Computed values

Within r²SCAN, an ultrathin sheet of rhombohedral GeBiInTe4 (No. 160) (number of layers: 1) (remark: doubtful) is found to have a conduction band minimum below the vacuum level of 4.6 eV.

a (001)-oriented rock-salt silver monochloride surface (No. 225) (d_slab = 5.4 Å) was studied in PBE0@PBE, where its conduction band minimum below the vacuum level equals 3.6 eV. In the lab, AgCl (Fm-3m) shows an electron affinity of 3 eV.